Computed values

Crystal & Space group & System & Method & Remark & Valence band maximum below the vacuum level [eV] \\
\hline
monoclinic ordered Si$_{0.5}$Sn$_{0.5}$ & No. 5 & (100) facet, 13.2 Å layer with hydrogen surface passivation & r²SCAN & - & 4.79 \\
InAl4PSb4 & I-4 & (100) surface, 4.8 Å film & HSE12 & doubtful & 5.21 \\
As2O3 & - & neutral O vacancy (site 1 of 3) in a sheet, 20-atom cell & TASK & - & 5.45 \\
tetragonal Rb$_{2}$TeO$_{2}$F$_{4}$ & No. 87 & (101) facet, 20.4-Å-thick slab & r²SCAN & - & 6.69 \\
monoclinic Cu$_{2}$HfS$_{3}$ & No. 11 & (010) facet, 3.6-Å-thick slab & r2SCAN+D3(BJ) & - & 5.51 \\
monoclinic La$_{3}$NPBi & No. 11 & (110) facet, 7.7-Å-thick slab & r²SCAN & - & 3.56 \\
hexagonal ScSH & No. 187 & (11$\bar{2}$0) facet, 6.9-Å-thick slab & HSE06 & - & 5.85 \\
KRhTe2 & P-3m1 & (10-10) surface, 17.7 Å film & r2SCAN+D3(BJ) & - & 4.14 \\